formula, symmetry, case, method, remark, result
amorphous form of InGaZnO4, -, "O atom (bonded to 2 In and 2 Ga; 3.96 Å from the defect) at interstitial H (charge +1; as a hydroxyl; nearest metals Ga at 2.4 Å, In at 2.5 Å, In at 2.7 Å, In at 2.9 Å and In at 3.0 Å)", LAK on r2SCAN geometries, such values missed their lab check; a learned potential made the glass, C_Q (e²qQ/h) of ¹⁷O 1.96 MHz
α-quartz SiO2, -, "(H_i + Zr_Si) complex, charge 0, spin 1/2, about C1 symmetry, nucleus: Zr with 4 O at 1.93 to 2.19 Å, part of the defect and with the most spin", HSE, "hardly checked against measurements for such a metal; this charge is never the stable one; much of the isotropic part may be the PAW potential's error; the isotropic part is numerically unsure by about 3 MHz; the orbital term is left out, and may be large; the isotropic part lacks core polarization", ⁹¹Zr hyperfine interaction tensor eigenvalue closest to zero -286 MHz; zirconium-91 principal hyperfine coupling (intermediate in magnitude) -310 MHz; A(⁹¹Zr) principal value (largest in magnitude) -335 MHz
the reaction MoF5* → MoF4* + F* on Si-terminated tetragonal MoSi2(112), -, -, optB88-vdW//rev-vdW-DF2, this method puts whole depositions too far uphill, "reaction energy relative to isolated adsorbed species, without coadsorbate interactions -0.94 eV"
Ni2Al3, "P-3m1, No. 164", "random distribution of Al on the Ni sublattice, 12.0 defects per 100 lattice sites, i.e. 30% of the Ni sublattice, static lattice, directionally averaged", LDA + Kubo-Greenwood on PBEsol geometries, not checked against measurements; many defects may have changed form on relaxing, ρ_res 71.0 μΩ cm; specific residual resistivity of the defects ρ_0/c 5.9 μΩ cm per % of sites